Simulation summary

With transition-state theory on RPBE//r2SCAN+rVV10, we obtain for the ligand transfer F* + SiCl4 → Cl* + SiFCl3, which hands Cl to a top Ga atom (originally bonded to 3 N and 3 F) on GaN(0001), with three F for every four top Ga atoms (1.40 nm² cell) (remark: r2SCAN+rVV10 missed its lab check on barriers; a higher saddle may lie on the way; a lower path may exist; other bonds change too; the polar slab has an unscreened field) a log10 of the rate of crossing the barrier in s⁻¹ (from the gas at 1 Torr, per free site, 350 °C) of -7.5.
With transition-state theory on rev-vdW-DF2//r2SCAN+rVV10, we obtain for the etch step (*N)Si(OH)3 + H2O(g) → *NH + Si(OH)4(g) (H2O breaking the last Si-N back bond, with a neighbouring group of the surface as the proton's relay; once the site has reacted with 2 H2O) on β-Si3N4(0001) with 6.0 OH and 6.0 NH per nm² (1.50 nm² cell) (remark: r2SCAN+rVV10 missed its lab check on barriers; the reference surface relaxed to a lower form; the surface is metastable, as it has a lower form) a log10 of the rate of crossing the barrier in s⁻¹ (from the gas at 1 Torr, per free site, 25 °C) of -16.9, a log10 of the rate of crossing the barrier in s⁻¹ (from the gas at 1 Torr, per free site, 250 °C) of -9.5, a log10 of the rate of crossing the barrier in s⁻¹ (from the gas at 1 Torr, per free site, 600 °C) of -5.4, a log10 of the rate constant of crossing the barrier in s⁻¹ (from the adsorbed state, 25 °C) of -15.4, a log10 of the rate constant of crossing the barrier in s⁻¹ (from the adsorbed state, 250 °C) of -4.0 and a log10 of the rate constant of crossing the barrier in s⁻¹ (from the adsorbed state, 600 °C) of 2.1.
With transition-state theory on r2SCAN+rVV10, we obtain for the reaction O-TiCl3* + H2O → O-TiCl2(OH)* + HCl (co-reactant's ligand exchange; following O-H* + TiCl4 → O-TiCl3* + HCl; the grafted Ti is bonded to two O and one OH of the surface) on amorphous Ta2O5 with 4.7 OH per nm² (1.27 nm² cell) (remark: this method missed its lab check on barriers; a higher saddle may lie on the way; one patch of a glass that a learned potential made; the barrier may be largely the molecule's release from another site; the products lie above the transition state) a log10 of the rate of crossing the barrier in s⁻¹ (from the gas at 1 Torr, per free site, 200 °C) of 0.8, a log10 of the rate of crossing the barrier in s⁻¹ (from the gas at 1 Torr, per free site, 300 °C) of 1.0, a log10 of the rate of crossing the barrier in s⁻¹ (from the gas at 1 Torr, per free site, 400 °C) of 1.2, a log10 of the rate constant of crossing the barrier in s⁻¹ (from the adsorbed state, 100 °C) of -1.1, a log10 of the rate constant of crossing the barrier in s⁻¹ (from the adsorbed state, 200 °C) of 1.8 and a log10 of the rate constant of crossing the barrier in s⁻¹ (from the adsorbed state, 300 °C) of 3.6.
Calculations on the reaction B-O-H* + ZrCl4 → B-O-ZrCl3* + HCl (next cycle's ligand exchange; following O-H* + BCl3 → O-BCl2* + HCl and then O-BCl2* + H2O → O-BCl(OH)* + HCl and then O-BCl(OH)* + H2O → O-B(OH)2* + HCl; the grafted B is bonded to one O of the surface) on low-cristobalite SiO₂(101) carrying 4.9 single (Q³) SiOH groups per 100 Å² (in-plane supercell area of 1.63 nm²) with transition-state theory on rev-vdW-DF2//r2SCAN+rVV10 (remark: r2SCAN+rVV10 missed its lab check on barriers; the products lie above the transition state) yield a log10 of the rate of crossing the barrier in s⁻¹ (from the gas at 1 Torr, per free site, 200 °C) of 4.4, a log10 of the rate of crossing the barrier in s⁻¹ (from the gas at 1 Torr, per free site, 300 °C) of 3.8, a log10 of the rate of crossing the barrier in s⁻¹ (from the gas at 1 Torr, per free site, 400 °C) of 3.3, a log10 of the rate constant of crossing the barrier in s⁻¹ (from the adsorbed state, 100 °C) of 5.7, a log10 of the rate constant of crossing the barrier in s⁻¹ (from the adsorbed state, 200 °C) of 7.2 and a log10 of the rate constant of crossing the barrier in s⁻¹ (from the adsorbed state, 300 °C) of 8.1.